Simulation summary

wurtzite GaN, Mo interstitial (Mo_i), charge +1, spin 1/2, about C3v symmetry, nucleus: Ga with 4 N at 1.82 to 2.20 Å and 1 Mo at 2.30 Å, 2.3 Å from the atom with the most spin, mean of 3 alike by DD-PBE0 on HSE06 geometries => e²qQ/h for ⁶⁹Ga -80.9 MHz, N↑ − N↓ in the atom's Voronoi cell 0.004 electrons
monoclinic Ga2O3, Si–Li complex (SiGa–LiGa), charge 0, spin 1/2, on the Ga site with 4 O at a mean 1.84 Å and the Ga site with 4 O at a mean 1.84 Å, about C1 symmetry, nucleus: Ga with 6 O at 1.93 to 2.08 Å, 2.01 Å from the atom with the most spin by r²SCAN on HSE06 geometries => e²qQ/h for ⁶⁹Ga 10.3 MHz, N↑ − N↓ in the atom's Voronoi cell -0.007 electrons